Cs2ReF6 (cesium hexafluororhenate(IV)) (space group #164) by PBEsol -> calculated E_gap 1.61 eV
VGaO3 (space group R3c) by v2-sregTM -> maximum local spin moment 1.824 μB
NbMo3Se7Te (space group P3m1) by rev-vdW-DF2 -> E_form -0.66 eV per atom
Cu5Ni2Al (space group #12), 5 GPa by PET-OMAD-S (machine-learned potential) -> cell volume per atom 11.0 Å³ per atom
MnCr4AgSe8 (space group #216) by PBEsol -> E_form -0.42 eV per atom
Hf2Mg2SbAs (space group #63), +0.5% (001) biaxial strain by PBEsol -> N(E) within ~0.4 eV of EF 0.418 states/eV per atom, E_strain 0.643 meV/atom, mean in-plane stress σ∥ (positive = tensile) 0.993 GPa
Cu3AsCl3 (space group #6) by r2SCAN -> avg. NN distance at the Cu site (4 neighbors) 2.329 angstrom
W2Si (space group #162), +1% (0001) biaxial strain by r2SCAN -> N(E) within ~0.2 eV of EF 0.399 states/eV per atom, E_strain 2.203 meV/atom, mean in-plane stress σ∥ (positive = tensile) 1.934 GPa
CuAg4Co3 (space group #10) by LDA (remark: doubtful: it includes the strain energy of another functional's geometry) -> E_form 0.44 eV per atom
Pd2PtFeMn2 (space group #99), uniaxial strain ε = +3% along [110] by MS-PBEl (remark: not the ground state) -> N(E) within ~0.2 eV of EF 0.469 states/eV per atom, spin polarisation near the Fermi level -48.75 %, maximum local spin moment 4.128 μB
B2 cobalt monosilicide, uniaxial strain ε = +0.5% along [111] by PBEsol+DMFT -> largest lasting magnetic moment of any d shell in the paramagnetic regime 0.257 μB, maximum instantaneous local moment of a d shell 1.311 μB, quasiparticle mass enhancement 1.448
C5H3Cl2HgI2As (space group #15) by LDA -> E_form -0.08 eV per atom